First-principles data

CrMo4O15 [P1] was studied in r2SCAN+rVV10, where its energy of formation equals -1.98 eV/atom.

Within r2SCAN, monoclinic gallium zirconium oxide Ga3ZrO6 [P21/c, monoclinic] is found to have an energy of formation of -2.47 eV/atom.

monoclinic yttrium cobalt hafnium nitride YCoHfN3 [C2/m, monoclinic] was studied in r2SCANh, where its energy of formation equals -1.36 eV/atom.

cubic Mg3In2Si3O12 [Ia-3d, cubic] was studied in r2SCAN, where its energy of formation equals -2.66 eV/atom.

orthorhombic strontium yttrium telluride SrY2Te4 [Cmcm, orthorhombic] was studied in r2SCAN+rVV10, where its energy of formation equals -1.78 eV/atom.

tetragonal Fe5B2Sb [I4/mcm, tetragonal] was studied in r2SCAN, where its energy of formation equals -0.02 eV/atom.

orthorhombic manganese zirconium sulfide Mn3ZrS5 [Cmcm, orthorhombic] was studied in r2SCAN+rVV10, where its energy of formation equals -1.29 eV/atom.

Within r2SCAN, rhombohedral Tm5ZrMnCo9Si2 [R3m, rhombohedral] is found to have an energy of formation of -0.35 eV/atom.